Calculated properties

- Hf₃Ni₄Ge₄ in Immm, (Ge_Ni + Ni_Ge) defect complex, charge: 0: DFT-r2SCAN E_f (close antisite pair) 1.85 eV
- Ba2NiCuP2 in P-6m2, Cu and Ni on each other's sites, charge: 0: DFT-r2SCAN E_f (close antisite pair) -0.08 eV
- ZnIn₂SnAs₄ in I4̄2m, (In_Sn + Sn_In) defect complex, charge: 0: r2SCAN+rVV10 E_f (close antisite pair) 0.13 eV
- Al₄SbAs₃ in P4̄3m, (As_Sb + Sb_As) defect complex, charge: 0: r2SCAN+rVV10 E_f (close antisite pair) -0.17 eV